Calculated properties

zinc blende InP (F-43m), helium interstitial migration, path: the lowest for long-range travel, charge 0 by GGA-PBEsol (remark: a rival form or path lies close; the same calculation in r2SCAN missed its lab check) -> migration volume (positive if pressure raises the barrier) 2.4 Å^3, strain derivative of the migration barrier for biaxial strain in the (001) plane (tensile positive) -9 meV/%, smallest signed change in migration barrier per unit tensile strain over all orientations, uniaxial stress along [110] -18 meV/%, largest (most positive) strain coefficient of the migration energy among orientations, under uniaxial tension along [110] 9 meV/%
Ta (Im-3m), V migration by the vacancy mechanism, path: the lowest for long-range travel, on Ta's site, paired with a vacancy of Ta by GGA-PBEsol (remark: a rival form or path lies close; this method missed its lab check) -> migration volume (positive if pressure raises the barrier) 1.7 Å^3, lowest slope of migration energy vs. tensile biaxial strain in the (110) plane among hop orientations -35 meV/%, biaxial strain sensitivity of the activation energy for migration, (110) plane, tension positive, signed maximum over orientations -7 meV/%, dE_m/dε (uniaxial stress ∥ [100], tensile ε > 0) -6 meV/%